* reaction Cu(hfac)(cod)(g) + 11/4 O2(g) → Cu(s) + cod(g) + 5/4 CF4(g) + 15/4 CO2(g) + HF(g), cod: 1,5-cyclooctadiene, hfac: hexafluoroacetylacetonate: rev-vdW-DF2 (remark: this method missed its lab check, putting depositions too far uphill) electronic energy of reaction -12.53 eV, Gibbs free energy change at 200 °C for gaseous reactants and products each at 1 bar -14.83 eV, Gibbs free energy change at 300 °C for gaseous reactants and products each at 1 bar -15.29 eV, Gibbs free energy change at 400 °C for gaseous reactants and products each at 1 bar -15.75 eV